Simulation summary

Formula & Space group & Case & Functional & Result \\
\hline
WMoAs₂Se₂ & Amm2 & - & r2SCAN & atomic volume 20.3 Å3/atom \\
SrCu₂Ga & R-3m & wavelength: 555, thickness: 10 & PBEsol, from the optical spectrum & intraband plasma frequency 5.83 eV \\
Sc2MoO6 & C2 & - & r²SCAN+rVV10 & ΔHf -3.02 eV/atom \\
Pb(NO₃)F & Imm2 & - & r2SCAN & density 4.95 g/cm3; decomposition energy ΔEd (compound minus competing phases) 61 meV/atom; cohesive energy 3.88 eV/atom \\
RhZnSb & F-43m & - & r²SCAN+rVV10 & theoretical band gap 0.00 eV \\
LaZrTaO6 & P321 & - & r2SCAN & εs 24.7 \\
MgGaCl₃ & Pm-3m & - & r²SCAN+rVV10 & ΔHf -1.58 eV/atom \\
Li₄Cu₂SbAs & I-42d & - & r2SCAN & atomic volume 14.4 Å3/atom \\
Ca₂Pd₂Cd & Immm & - & phonons alone in r²SCAN, at 300 K & r2SCAN electron mean free path at 300 K 18.3 nm \\
KTe & Cmcm & - & r²SCAN+rVV10 & smallest principal plasma frequency ħω_p 0.37 eV; solar absorptance of a flat surface 76 %; localized surface plasmon resonance quality factor −ε1/ε2 at 633 nm 0.00; power reflection coefficient at 633 nm 16 %; T_vis (daylight, 10 nm thick film) 63 %; reflectivity difference ΔR between polarisations at λ = 633 nm 15 points \\
Rh4AgIn24Sn4 & P4/m & wavelength: 633, thickness: 10 & r²SCAN, from the optical spectrum & intraband plasma frequency 3.44 eV \\
TiP-type HfAs & - & - & phonons alone in r²SCAN, at 300 K & r2SCAN electron mean free path at 300 K 7.9 nm \\